{"formula": "gaseous TeEtF⁻", "case": "doublet, anion of: ethylfluorotellurium", "xc": "ωB97X-D3(BJ)", "Te-C distance (center to ligand) [Å]": 2.139, "Te-F distance [Å]": 2.318, "C-Te-F angle [degrees]": 78}
{"formula": "gaseous TeMe(NEt2)", "xc": "PBE0-D3(BJ)", "Te-C distance (centre to ligand) [Å]": 2.145, "Te-N distance (centre to ligand) [Å]": 2.031, "intrinsic atomic orbital charge on the central Te [e]": 0.44, "Bader charge on the central Te [e]": 0.67}
{"formula": "gaseous Te(iPr)⁺", "case": "triplet, cation of: isopropyltellurium", "xc": "ωB97X-D3(BJ)", "Te-C distance (center to ligand) [Å]": 2.134}
{"formula": "gaseous TePh2", "xc": "PBE0-D3(BJ)", "Te-C distance (centre to ligand) [Å]": 2.107, "intrinsic atomic orbital charge on the central Te [e]": 0.35, "Bader charge on the central Te [e]": 0.54}